compound, space group, case, method, remark, result, lab value
PbSiCS, No. 160, -, PBEsol+D3, -, calculated smallest direct gap 0.475 eV, -
TiSiC₂, No. 156, "(11-20) surface, 8.1 Å film", HSEsol, -, ionization energy 4.79 eV, -
CrMnTe2, P-3m1, -, PBEsol, -, volume 21.0 Å³/atom, -
NbWMo₂S₈, No. 156, "neutral tungsten on the molybdenum site (W_{Mo}) (site 2 of 2), 36-atom cell", rev-vdW-DF2, doubtful, density of states within about 0.4 eV of the Fermi level 0.188 states/eV per atom, -
hcp Al, -, "neutral interstitial nitrogen (Nᵢ), 36-atom cell, from the pure elements", r2SCAN, doubtful: it includes the strain energy of another functional's geometry, defect formation energy -1.21 eV, -
Mo4GaS8, F-43m, "(001) surface, 9.7 Å film", r2SCAN+D3(BJ)-ATM, doubtful: it includes the strain energy of another functional's geometry, surface energy 0.60 J/m2, -
NaNbO3, R3c, -, HSE06@PBE, -, calculated band gap 4.58 eV, NaNbO3 (Pbcm): band gap 3.4 eV (photoconductivity)
WC-type NbN, -, "(11-20) surface, 5.9 Å film", PBEsol, -, work function 4.07 eV, NbN (phase not stated): work function 3.92 eV
PdSi, -, "slab model of the (100) surface, about 11 Å thick, with Al for the outermost Si", PBEsol, -, calculated band gap 0.00 eV, -
NiZnAs₂Te₂, No. 31, -, PET-OMat-S (machine-learned potential), doubtful: it relaxed to a cell whose proportions differ from the given one's by over 8%, lowest optical phonon at the zone centre (negative if imaginary) 34.38 cm⁻¹, -
Ba₃Al₂TiO₈, No. 8, "neutral missing oxygen atom (v_{O}) (site 8 of 8), 28-atom cell, from the pure elements", PBEsol, -, defect formation energy 5.81 eV, -
GeSiN2O, P21, "(001) surface, 19.2 Å film", PBEsol, -, calculated band gap 2.79 eV, -